Computed values

crystal; symmetry; case; theory; remark; result
Ru2Rh; Cmcm; -2% (100) biaxial strain; DFT (PBEsol); -; "DOS within ~0.2 eV of EF 0.792 states/eV per atom; strain energy 24.40 meV per atom; direction-averaged in-plane stress σip (positive for tension) -14.75 GPa"
NbAs2; C2/m; +3% shear strain between [010] and [100]; DFT-LDA; doubtful; DOS within ~0.2 eV of EF 0.100 states/eV per atom
Cu2CdPbS4; P4mm; -; rev-vdW-DF2; -; DOS within ~0.2 eV of EF 0.449 states/eV per atom
PtAu; R-3m; -0.8% (0001) biaxial strain; DFT (PBEsol); -; "DOS within ~0.2 eV of EF 0.556 states/eV per atom; average band velocity magnitude at EF 6.590 10⁵ m/s; strain energy 2.043 meV per atom; direction-averaged in-plane stress σip (positive for tension) -2.517 GPa"
ZrNbN2; P-6m2; +1.5% [11-20] uniaxial strain; PW91; -; "DOS within ~0.2 eV of EF 0.412 states/eV per atom; average band velocity magnitude at EF 4.115 10⁵ m/s"
Ti2HfMoSi4; Pmm2; -; DFT (PBEsol); -; DOS within ~0.2 eV of EF 0.640 states/eV per atom
Sr2RuNbO6; I4/m; -0.75% (001) biaxial strain; DFT (PBE); -; "DOS within ~0.2 eV of EF 0.347 states/eV per atom; spin polarization around the Fermi energy -65.22 %; highest spin moment of any atom 0.637 Bohr magnetons"
ScAg2; I4/mmm; -; PBEsol+SOC; -; "DOS within ~0.2 eV of EF 0.414 states/eV per atom; average band velocity magnitude at EF 5.075 10⁵ m/s"
HfTiIr2Si4; Pm; P = 4.5 GPa; DFT (PBE); -; DOS within ~0.2 eV of EF 0.538 states/eV per atom
HfTaC2; P-4m2; -1% (100) biaxial strain; DFT (PBEsol); -; "DOS within ~0.2 eV of EF 0.327 states/eV per atom; average band velocity magnitude at EF 6.042 10⁵ m/s; strain energy 2.876 meV per atom; direction-averaged in-plane stress σip (positive for tension) -3.079 GPa"
SrAg2BiP; I4mm; cell parameters taken from SrPd2BiP; r2SCAN meta-GGA; -; DOS within ~0.2 eV of EF 0.290 states/eV per atom
TiGe; P4/nmm; -; PBEsol+SOC; -; DOS within ~0.2 eV of EF 0.644 states/eV per atom